suspended 10-cation-layer-thick TiO2 membrane cut parallel to the (001) plane of anatase (I41/amd), bare by r²SCAN+rVV10 (remark: not checked against measurements; these methods wrongly put other TiO2 phases below rutile) => total energy referenced to the bulk rutile structure (space group P42/mnm) 237.3 meV per cation, excess energy of the underlying bulk polymorph over bulk rutile (P42/mnm) -4.3 meV per cation